DFT results

According to the study of a defect (r2SCAN, against HSE06's band edges), Ni on Bi's site in SmBi2O4Br (space group P4/mmm) has a ΔHf of the defect at EF = E_VBM + Eg/2 in its most favorable growth limit of 1.59 eV. At the the study of a defect (r2SCAN+rVV10, against HSE06's band edges) level, magnesium-site ruthenium (Ru_Mg) in Mg3Se2S (space group Cc) shows a ΔHf of the defect at EF = E_VBM + Eg/2 in its most favorable growth limit of 2.69 eV. At the the study of a defect (r2SCAN+rVV10, against HSE06's band edges) level, sulfur-site phosphorus (P_S) in molybdenum sulfide selenide (MoSeS) (space group P-3m1) shows a ΔHf of the defect at EF = E_VBM + Eg/2 in its most favorable growth limit of 0.66 eV. At the the study of a defect (r2SCAN+rVV10, against HSE06's band edges) level, interstitial zinc (Zn_i) in 1T-titanium disulfide shows a ΔHf of the defect at EF = E_VBM + Eg/2 in its most favorable growth limit of 0.05 eV and an energy to form the interstitial from its elemental reservoir at a mid-gap Fermi level of -1.17 eV. According to the study of a defect (r2SCAN, against HSE06's band edges, with one trapped carrier's self-interaction removed), germanium-site boron (B_Ge) in magnesium germanium arsenide (MgGeAs2) (space group I-42d) has a ΔHf of the defect at EF = E_VBM + Eg/2 in its most favorable growth limit of 1.25 eV. According to the study of a defect (r2SCAN+rVV10, against HSE06's band edges), interstitial fluorine (F_i) in ordered GaSb0.75As0.25 (space group I-42m) has a ΔHf of the defect at EF = E_VBM + Eg/2 in its most favorable growth limit of 1.17 eV and an energy to form the interstitial from its elemental reservoir at a mid-gap Fermi level of -2.62 eV. According to the study of a defect (r2SCAN+rVV10, against HSE06's band edges), sulfur-site arsenic (As_S) in orthorhombic germanium monosulfide has a ΔHf of the defect at EF = E_VBM + Eg/2 in its most favorable growth limit of 0.60 eV. At the the study of a defect (r2SCAN, against HSE06's band edges) level, zinc-site cobalt (Co_Zn) in Zn3BeSe4 (space group P-43m) shows a ΔHf of the defect at EF = E_VBM + Eg/2 in its most favorable growth limit of 0.04 eV.